| compound | system | method | result |
|---|---|---|---|
| the product complex of the gas-phase ligand exchange In(CH3)3 + TiCl4 → In(CH3)2Cl + Ti(CH3)Cl3 | singlet | ωB97X-D3(BJ) | In-C distance (bond that the reaction breaks) 5.04 Å; In-C Mayer bond order (bond that the reaction breaks) 0.00; Ti-Cl distance (bond that the reaction breaks) 2.46 Å; Ti-Cl Mayer bond order (bond that the reaction breaks) 0.63; In-Cl distance (bond that the reaction forms) 2.54 Å; In-Cl Mayer bond order (bond that the reaction forms) 0.43 |
| entrance-channel complex of the gas-phase In(CH3)3 + CH3SH → In(CH3S)(CH3)2 + CH4 protolysis | spin singlet | ωB97X-D3(BJ) | In-C distance (bond that the reaction breaks) 2.17 Å; In-C Mayer bond order (bond that the reaction breaks) 1.02; H-S distance (bond that the reaction breaks) 1.34 Å; H-S Mayer bond order (bond that the reaction breaks) 0.96; In-S distance (bond that the reaction forms) 2.77 Å; In-S Mayer bond order (bond that the reaction forms) 0.30 |